Q: What does PW91 give for the neutral Mg vacancy in beta-Mg₂P₂O₇ (33-atom cell, from the pure elements) (remark: doubtful: it includes the strain energy of another functional's geometry)?
A: The energy of formation is 9.15 eV.

Task: estimate the r2SCAN result for a neutral Pb antisite on the Si site in a sheet of Pb₃SiC₂ (24-atom cell, from the pure elements) (remark: doubtful: it includes the strain energy of another functional's geometry).
Answer: energy of formation 1.16 eV

Q: What does MACE-MPA-0 (machine-learned potential) give for a neutral S vacancy in LiCrSSe (R3m) (28-atom cell, from the pure elements)?
A: The energy of formation is 2.65 eV.

Q: What does PBEsol give for the neutral Te self-interstitial in alpha-MnTe (36-atom cell, Mn-rich) (remark: doubtful: it includes the strain energy of another functional's geometry)?
A: The energy of formation is 2.63 eV.

Q: What does PBEsol give for the neutral Ge vacancy in beta-MoGe₂ (27-atom cell, Ge-rich) (remark: doubtful: it includes the strain energy of another functional's geometry)?
A: The energy of formation is 2.31 eV.

Q: What does PBE give for the neutral P vacancy (site 1 of 2) in tetragonal LaYP₂O₈ (I4̄m2, tetragonal) (36-atom cell, from the pure elements) (remark: doubtful: it includes the strain energy of another functional's geometry)?
A: The energy of formation is 11.70 eV.

Task: estimate the MACE-MPA-0 (machine-learned potential) result for a neutral P antisite on the Al site (next to 4 P) in trigonal Ga₄Al₂P₃As₃ (P3m1, trigonal) (36-atom cell, from the pure elements).
Answer: energy of formation 2.46 eV

Q: What does MACE-MPA-0 (machine-learned potential) give for a neutral Lu antisite on the Co site in tetragonal LuCoMnSi₂ (I4̄m2, tetragonal) (25-atom cell, from the pure elements)?
A: The energy of formation is 2.98 eV.

Task: estimate the MACE-MPA-0 (machine-learned potential) result for the neutral Zn self-interstitial in monoclinic Zn₂Al₅ (C2/m, monoclinic) (35-atom cell, Zn-rich).
Answer: energy of formation 1.41 eV

Q: What does PBEsol give for the neutral Ir vacancy in cubic MoIr₃ (Pm3̄m, cubic) (32-atom cell, Ir-rich)?
A: The energy of formation is 2.86 eV.

Task: estimate the r2SCAN result for a neutral Al antisite on the Sb site in trigonal Al₃PAsSb (P3m1, trigonal) (24-atom cell, from the pure elements) (remark: doubtful).
Answer: energy of formation 2.02 eV

Q: What does PBE give for the neutral Si vacancy (site 8 of 8) in monoclinic ordered Hf₀.₁₂₅Ti₀.₈₇₅Si (Pm, monoclinic) (32-atom cell, from the pure elements)?
A: The energy of formation is 2.55 eV.